First-principles data

When TiV15 (space group Pm-3m) is calculated with PET-OMat-S (machine-learned potential), the elastic constant C11 is 220.2 GPa, the elastic constant C12 is 126.9 GPa and the elastic constant C44 is -0.45 GPa.
When AgBr5ClCs2Ge (space group I4mm, no. 107) (lattice fixed to that of Cs2AgPbBr5Cl) is calculated with PET-OMAD-S (machine-learned potential), the elastic constant C11 is 24.59 GPa, the elastic constant C12 is 8.21 GPa, the elastic constant C13 is 12.86 GPa, the elastic constant C33 is -6.31 GPa and the elastic constant C44 is 9.16 GPa.
We ran WC on LaSn (space group Pm-3m) (remark: doubtful: the cell is unstable against strain in DFT) and found that its elastic constant C11 is -1.41 GPa, its elastic constant C12 is 85.89 GPa and its elastic constant C44 is -5.98 GPa.
We ran SevenNet-0 (machine-learned potential) on Cr3Ti2 (space group I4/mmm, no. 139) and found that its elastic constant C11 is 291.6 GPa, its elastic constant C12 is 154.7 GPa, its elastic constant C13 is 139.5 GPa, its elastic constant C33 is 187.8 GPa and its elastic constant C44 is -3.81 GPa.
We ran PET-OMat-S (machine-learned potential) on Pd3Sn (space group Fm-3m) (remark: doubtful: the cell is unstable against strain in DFT) and found that its elastic constant C11 is 130.3 GPa, its elastic constant C12 is 154.1 GPa and its elastic constant C44 is 71.05 GPa.
We ran MACE-MPA-0 (machine-learned potential) on AgCu4In3 (space group P3m1, no. 156) and found that its elastic constant C11 is 71.09 GPa, its elastic constant C12 is 62.40 GPa, its elastic constant C13 is 62.92 GPa, its elastic constant C33 is 102.6 GPa and its elastic constant C44 is -33.42 GPa.
We ran MACE-MPA-0 (machine-learned potential) on Ga2In (space group I4/mmm, no. 139) (lattice fixed to that of InSn2) (remark: doubtful: it relaxed to a cell whose proportions differ from the given one's by over 8%) and found that its elastic constant C11 is 8.40 GPa, its elastic constant C12 is 8.87 GPa, its elastic constant C13 is 6.76 GPa, its elastic constant C33 is 7.94 GPa and its elastic constant C44 is -1.33 GPa.
We ran SevenNet-0 (machine-learned potential) on O3RuV (space group R-3, no. 148) and found that its elastic constant C11 is 187.1 GPa, its elastic constant C12 is 198.1 GPa, its elastic constant C13 is 181.1 GPa, its elastic constant C33 is 250.4 GPa and its elastic constant C44 is 36.50 GPa.
We ran DFT-LDA on NbInF3 (space group Pm-3m) (remark: doubtful: the cell is unstable against strain in DFT) and found that its elastic constant C11 is 174.8 GPa, its elastic constant C12 is 75.39 GPa and its elastic constant C44 is -31.70 GPa.
When PuS (space group Pm-3m, no. 221) is calculated with HSE06 hybrid DFT (remark: doubtful), the elastic constant C11 is 61.89 GPa, the elastic constant C12 is 103.0 GPa and the elastic constant C44 is 31.98 GPa.
We ran PET-OMat-S (machine-learned potential) on Hf2N4Nb3 (space group P-3m1, no. 164) and found that its elastic constant C11 is 407.6 GPa, its elastic constant C12 is 153.2 GPa, its elastic constant C13 is 178.8 GPa, its elastic constant C33 is 363.6 GPa and its elastic constant C44 is -13.29 GPa.
When TiGe2 (space group I4/mmm) (on the lattice of MoGe2) is calculated with PET-OMAD-S (machine-learned potential), the elastic constant C11 is 146.4 GPa, the elastic constant C12 is 172.7 GPa, the elastic constant C13 is 112.0 GPa, the elastic constant C33 is 256.3 GPa and the elastic constant C44 is 123.3 GPa.